Calculated properties

formula	system	theory	remark	shortest C–H bond length [angstrom]	largest bond length d(C–H) [angstrom]	length of the C–O bond [angstrom]	bond distance R(C–C) [angstrom]	z coordinate relative to the highest non-hydrogen atom of the slab without adsorbate [angstrom]
hydroxyl-terminated α-Al2O3(0001) at a bridging OH coverage of 15.3 nm⁻²	C atom (in C4H10AlO3; bonded to 2 H, O and C) of the adsorbed product of the step O-AlEt2* + O3 → O-AlEt(CH2CH2-OOOH)* (earlier: AlEt3 monomer binds at O-H and loses Et as C2H6), coverage 0.73 per nm²	r2SCAN+rVV10	the product may have lower forms	1.09	1.10	1.47	1.51	3.0